First-principles data

HSE06@PBE predicts that the (100) surface of ZnSiO3 (C2/m) (11.8 Å film) has a calculated electronic band gap of 3.1 eV.